{"compound": "Si(111) slab with H atoms on the remaining surface sites", "system": "band of the rock of GeH3 bonded to Si (mixed with the motion of the slab's own bonds; 4 modes per cell) at the reacting site after the step Ge2H6(g) → GeH3* + GeH3* (at two neighbouring top atoms (bare Si and bare Si)), cell area 1.2 nm²", "method": "r²SCAN+rVV10", "remark": "the product may have lower forms; less sure, as it couples to atoms that were held", "intensity-weighted average harmonic wavenumber [1/cm]": 472, "harmonic wavenumber after deuteration (H → D) [1/cm]": 397}
{"compound": "cleavage of the Ge-Ge linkage in the Ge cluster model GeH(GeH3)(OH)-GeH3 by aqueous F⁻ together with NH4⁺", "system": "adduct-free direct pathway, 1 M etchant as a preformed complex, 3 added explicit waters", "method": "ωB97M-V/SMD//B3LYP-D4", "remark": "this method missed its lab check; ωB97M-V's barriers for Ge and SiGe are far above those from measured etch rates", "in vacuo electronic energy contribution to the free energy of activation at 25 °C [kJ/mol]": 65.8, "continuum solvation contribution to the Gibbs energy of activation at 25 °C [kJ/mol]": 12.2, "ΔZPE term of the free-energy barrier ΔG‡ at 25 °C [kJ/mol]": -8.3, "thermal enthalpy component of the free energy barrier at 25 °C [kJ/mol]": 0.5, "entropic component of the activation free energy (−TΔS, 25 °C) [kJ/mol]": 53.7}
{"compound": "cubic niobium", "space_group": "Im-3m", "system": "Cl interstitial defect (Cl_i), lowest-energy site, Cl coordinated by 6 Nb, Cl from HCl with H2 released", "method": "PBEsol on rescaled r²SCAN geometries", "remark": "not checked against measurements", "E_sol (no ZPE) [eV]": 1.77, "heat of solution with the ZPE correction calculated in r2SCAN [eV]": 1.79}
{"compound": "amorphous InGaZnO_x (In/Ga/Zn molar ratio 2/1/3)", "system": "O atom (bonded to 2 Ga and 1 Zn; to 1 Ga and 2 Zn without the defect; 3.64 Å from the defect) at an O vacancy holding one H (charge +1; as H on metal; the missing O was bonded to 1 In, 1 Ga and 1 Zn; nearest metals Zn at 1.9 Å, In at 2.2 Å, In at 3.0 Å, Zn at 3.1 Å and Zn at 3.1 Å)", "method": "r2SCAN", "remark": "such values missed their lab check; a learned potential made the glass; includes a lasting rearrangement of the glass", "¹⁷O C_Q [MHz]": 5.62, "asymmetry ηQ of the quadrupole coupling tensor": 0.67}
{"compound": "Be diffusion along the coincidence interface of Rh(111) with O-terminated α-quartz SiO2(0001)", "system": "13:4 lattice match, 13.9° rotation, strains of -1.5% and -1.5% in SiO2", "method": "RPBE", "remark": "the same calculation in r2SCAN missed its lab check; an idealized interface", "Ea along [-101], with any defect formation energy included [eV]": 1.27, "Ea along [1-21], with any defect formation energy included [eV]": 1.27, "minimum activation energy over directions, referenced to bulk diffusion [eV]": -1.51, "activation enthalpy of s·δ·Dgb relative to volume diffusion, lowest-energy direction [eV]": -4.49}
{"compound": "amorphous InGaZnO_x (In/Ga/Zn molar ratio 1/1/4)", "system": "O atom (of a hydroxyl; neighbours Zn at 1.93 Å (which has 4 O), In at 2.22 Å (7 O); H at 0.965 Å; 0.97 Å from the defect) at interstitial H (charge -1; as a hydroxyl; nearest metals Zn at 2.5 Å, In at 2.6 Å, Zn at 2.9 Å, In at 2.9 Å and Zn at 3.4 Å)", "method": "HSE06 ΔSCF on r²SCAN geometries", "remark": "a learned potential made the glass; metals trap two of the electrons, and in HSE06 such forms are almost never as stable as charge +1; includes a lasting rearrangement of the glass; without the cell's charged background, about 0.2 eV higher per unit of positive charge", "XPS chemical shift ΔEb of the O 1s level relative to its mean in the defect-free film [eV]": 1.25}
{"compound": "an extra Ir atom in hydrogenated amorphous silicon carbonitride (SiCN:H) with 21% H", "system": "charge +3, Fermi level at mid-gap, mean over cells' lowest sites", "method": "DD-PBE0 on r²SCAN geometries", "remark": "not checked against measurements; the glass is a bond-switching model; the guest binds to a flaw of the glass in some cells", "solution energy relative to a free Ir atom [eV]": -3.45}
{"compound": "amorphous InGaZnO4 (cooled at 3 K/ps)", "system": "Ga atom (bonded to 4 O; 2.26 Å from the defect) at an O vacancy holding two H (charge +2; as one H on metal and a hydroxyl; the missing O was bonded to 2 In and 2 Zn; nearest metals In at 2.1 Å, In at 2.1 Å, Zn at 2.2 Å, Zn at 2.5 Å and Ga at 3.4 Å)", "method": "r2SCAN", "remark": "such values missed their lab check; a learned potential made the glass", "⁷¹Ga quadrupole coupling constant (C_Q) [MHz]": 21.3, "asymmetry ηQ of the quadrupole coupling tensor": 0.66}
{"compound": "amorphous SiO2 with 4.1 OH groups/nm²", "system": "Ta atom (in C6H18N3Ta; bonded to 3 N, and to 2 O of the surface) of the adsorbed product of the step O-H* + O-Ta(NMe2)4* → (O)2Ta(NMe2)3* + HNMe2 (earlier: Ta(NMe2)5 binds at O-H and loses NMe2 as HNMe2), adsorbed at an areal density of 0.69/nm²", "method": "PBEsol ΔSCF on r²SCAN+rVV10 geometries", "remark": "not checked against measurements; one small patch, and a learned potential made the glass; the surface is metastable, as it has a lower form; the product may have lower forms; less sure for a transition metal in a compound", "ΔEB(Ta 4f7/2) relative to Ta bonded to 5 N in gas-phase PDMAT [eV]": 1.13}
{"compound": "Si0.5Ge0.5(100), with OH on each dimer's Si and H on its Ge, on alternate sides of the row", "system": "N atom (in C11H24N3Zr; bonded to 2 C and Zr; one of 2 alike) of reacted ZrCp(NMe2)3 (turned into C11H24N3Zr (with H from the slab, on O)), coverage 0.82 per nm²", "method": "r²SCAN ΔSCF on r²SCAN+rVV10 geometries", "remark": "its lab check passed, but had no case like this; one random arrangement of the alloy; other products may be lower", "EB(N 1s) (adsorbate-free surface E_vac = 0, calibrated to one experimental line) [eV]": 401.75}
{"compound": "F on O's site in amorphous In-Ga-Zn oxide (In:Ga:Zn = 1:4:1)", "system": "at an O site originally bonded to Ga at 1.82 Å, Ga at 2.03 Å, Ga at 2.18 Å, In at 2.34 Å, Fermi level at the conduction band minimum, against ½F2 and ½O2", "method": "HSE06", "remark": "a learned potential made the glass; not checked against measurements; one site in one model", "formation energy in charge state +1 [eV]": -0.14, "formation energy in charge state -1 [eV]": 0.29}
{"compound": "ferroelectric orthorhombic hafnia", "system": "Y substituting for Hf neighboring F substituting for O (YHf–FO), lowest formation energy configuration for each q", "method": "DD-r²SCAN", "remark": "not checked against measurements", "ε(+/0) − Ev [eV]": 0.84, "pressure dependence of the (+1/0) level above EV, d(ET − EV)/dP [meV/GPa]": -4, "linear pressure coefficient of E_CBM − ε(+1/0) [meV/GPa]": 15}
{"compound": "gaseous WCl5(NiPr2)", "system": "name: pentachloro(diisopropylamido)tungsten", "method": "ωB97M-V//ωB97X-D3(BJ)", "energy of the relaxed anion relative to the anion at the neutral geometry [eV]": -0.20}
{"compound": "4H-silicon carbide", "system": "vacancy on the C sublattice neighboring Ga substituting for Si (VC–GaSi), 4H phase, charge state -1, on the C site coordinated by 4 Si at 1.89 Å and the Si site coordinated by 4 C at 1.89 to 1.90 Å", "method": "r2SCAN", "remark": "such values missed their lab check; the frozen core may make Si's shifts 10 to 20% too large", "initial-state shift in Si 2p core-electron binding energy (ΔCEBE) from its perfect-crystal value, for a single atom 3.3 Å from the defect center [eV]": -0.50, "initial-state shift in Si 2p core-electron binding energy (ΔCEBE) from its perfect-crystal value, for a single atom 3.7 Å from the defect center [eV]": -0.47}
{"compound": "the reaction Hf(MeCp)* → Hf* + (MeCp)* on Hf/N-terminated HfN(100)", "method": "harmonic transition-state theory on r²SCAN+rVV10//rev-vdW-DF2", "remark": "the same calculation in rev-vdW-DF2 missed its lab check on barriers; DFT didn't follow the whole path", "log10 k_fwd (s⁻¹) at 200 °C": -0.9, "log10 k_fwd (s⁻¹) at 300 °C": 1.4, "log10 k_fwd (s⁻¹) at 400 °C": 3.0, "300 °C reverse rate constant per site at unit coverages, log10(k/s⁻¹)": 11.0}
{"compound": "non-crystalline In-Zn oxide of metal composition In:Zn = 1:3", "system": "In atom (neighbours O at 2.15, 2.17, 2.17, 2.18, 2.26 and 2.37 Å; nearest metal Zn at 2.96 Å; 7.48 Å from the defect) at an O vacancy holding one H (charge 0; as H on metal; the missing O was bonded to 2 In and 2 Zn; nearest metals In at 2.0 Å, Zn at 2.1 Å, Zn at 2.3 Å, In at 2.6 Å and Zn at 2.7 Å)", "method": "HSE06 on r²SCAN geometries", "remark": "not checked against measurements; a learned potential made the glass; it may ionize in a larger cell; this method's Ga and In couplings were 30 to 70% too small in two measured radicals; the isotropic part lacks core polarization; this form is never the stable one in HSE06", "A_iso(¹¹⁵In) [MHz]": 78.2, "principal value of A(¹¹⁵In) with the smallest magnitude [MHz]": 77.9, "¹¹⁵In hyperfine interaction along the principal axis of second-strongest coupling [MHz]": 78.1, "¹¹⁵In hyperfine coupling tensor principal component (largest in magnitude) [MHz]": 78.8}
{"compound": "amorphous In-Zn oxide (In:Zn = 1:1)", "system": "O atom (of a hydroxyl; neighbours Zn at 2.06 Å (which has 5 O), Zn at 2.14 Å (6 O), In at 2.18 Å (6 O); H at 0.972 Å; 0.97 Å from the defect) at interstitial H (charge +1; as a hydroxyl; nearest metals Zn at 2.5 Å, Zn at 2.5 Å, Zn at 2.5 Å, In at 2.7 Å and In at 2.8 Å)", "method": "r2SCAN", "remark": "such values missed their lab check; a learned potential made the glass; includes a lasting rearrangement of the glass", "¹⁷O C_Q [MHz]": -6.44, "asymmetry ηQ of the quadrupole coupling tensor": 0.04}
{"compound": "the aqueous equilibrium [Cd(C2H5O7P2)(H2O)4]⁻ ⇌ [Cd(C2H4O7P2)(H2O)4]²⁻ + H⁺", "system": "ligand, in any protonation state: 1-hydroxyethane-1,1-diphosphonate", "method": "ωB97M-V/C-PCM//B3LYP-D4 with no outer waters and a literature proton hydration energy", "remark": "the same calculation in ωB97M-V/SMD missed its lab check", "acid dissociation constant (pKa) at 25 °C": 13.5}
{"compound": "corundum (aluminum oxide)", "system": "Si substituting for Al neighboring C substituting for O (SiAl–CO), charge +2, spin 1/2, about C1 symmetry, nucleus: O with 1 Si at 1.78 Å and 3 Al at 1.86 to 2.13 Å, 2.63 Å from the atom with the most spin", "method": "r²SCAN on HSE06 geometries", "remark": "in a test radical the isotropic part was over 25% off the all-electron value", "isotropic ¹⁷O hyperfine constant A_iso [MHz]": -11.3, "¹⁷O anisotropic hfi parameter (A∥ − a)/2 [MHz]": -4.88}
{"compound": "MgZnO2 (Pmc21) with 6.25% of the Mg sites occupied by Mo (1.3×10²¹ cm⁻³)", "system": "ordered alloy, periodic array of neutral dopants, at the undoped r2SCAN lattice, site symmetry 1, no spin-orbit coupling", "method": "HSE06 on r²SCAN geometries", "remark": "not checked against measurements; another form is close in energy, and other methods may prefer it", "impurity scattering potential for electrons (rms matrix element times cell volume) at q = 0.74 Å⁻¹ and 1.26 eV from the conduction band edge [eV Å³]": 93}
{"compound": "cubic Mo3Al", "space_group": "Pm-3n", "system": "He bound to the Al vacancy", "method": "PBEsol on rescaled r²SCAN geometries", "remark": "not checked against measurements", "common logarithm of the vacancy content per matrix atom that puts half of the He in He–vacancy complexes at 100 °C": -35.1, "common logarithm of the vacancy content per matrix atom that puts half of the He in He–vacancy complexes at 400 °C": -19.6, "common logarithm of the vacancy content per matrix atom that puts half of the He in He–vacancy complexes at 800 °C": -12.4}
{"compound": "aqueous equilibrium [Co(C10H12N2O8)(H2O)]²⁻ ⇌ [Co(C10H12N2O8)(OH)]³⁻ + H⁺", "system": "ligand, in any protonation state: ethylenediaminetetraacetate", "method": "LC-ωPBE-D3(BJ)/SMD//B3LYP-D4 with no outer waters and a literature proton hydration energy", "remark": "the same calculation in ωB97M-V/SMD missed its lab check; the method's mean absolute error on like measurements is 4.1 log units", "acid dissociation constant (pKa) at 25 °C": 18.9}
{"compound": "amorphous InGaZnO_x (In/Ga/Zn molar ratio 2/1/2)", "system": "O atom (bonded to 2 In, 1 Ga and 1 Zn; 2.88 Å from the defect) at interstitial H (charge +1; as a hydroxyl; nearest metals In at 2.5 Å, In at 2.5 Å, In at 2.7 Å, Zn at 3.0 Å and In at 3.3 Å)", "method": "r2SCAN", "remark": "not checked against measurements; a learned potential made the glass; without the cell's charged background, about 0.2 eV higher per unit of positive charge; with the core hole its sign may differ", "O 1s XPS binding energy shift (initial-state approximation) referenced to the mean of all O sites in the defect-free film [eV]": 0.40, "change in the atom's initial-state O 1s binding energy on introducing the defect [eV]": -0.02}
{"compound": "ligand-loss step in which adsorbed Al(CH3CH(CH2)CH3)(Cp) sheds its Cp ring, which stays adsorbed, leaving Al(CH3CH(CH2)CH3)*, on the NiAl(100) surface terminated by Al", "method": "optB88-vdW//rev-vdW-DF2", "remark": "this method puts whole depositions too far uphill; an adsorbate's ring lies on the surface, and has nearly left its metal", "ΔEr (each adsorbed species calculated separately) [eV]": -0.99}